Simulation summary

compound  space group  system  method  result
Zr3V3Ir2  Pmm2  -  DFT (r2SCAN)  density 10.15 g/cm³; average distance from each atom to its closest neighbor 2.564 Å; unit-cell edge length a 5.038 Å; b 5.216 Å; c lattice constant 5.049 Å; average nearest-neighbor distance at the 14-coordinate V site 2.960 Å
NaLaZr2O6  Pmn21  -  hybrid DFT (HSE06)  calculated electronic band gap 5.39 eV
HfClI3  P63mc  -  GW (G₀W₀@r2SCAN)  calculated electronic band gap 5.71 eV
Co1 Cu1 O4  I4₁md  -  rev-vdW-DF2  net spin moment 0.30 Bohr magnetons per atom
ordered Zr₁.₅Ti₁.₅Pb  P-6m2  -  DFT (LDA)  calculated electronic band gap 0.00 eV
S1 Sc1 Se1  P-1  -  DFT (r2SCAN)  directional harmonic mean hole mass ⟨1/mh*⟩⁻¹ 0.330 mₑ; VRH shear modulus G 32.71 GPa; modulus of elasticity (Hill average) 81.74 GPa; ν_VRH 0.249; vL (polycrystal) 4.926 km s⁻¹
Cu3 Ge1 Te2  P6₃/mmc  -  rev-vdW-DF2  E_f 0.03 eV per atom
B3 Re1  R-3m  ε_biax = -1.5% in the (0001) plane  SCAN+rVV10  cell volume per atom 8.8 A^3/atom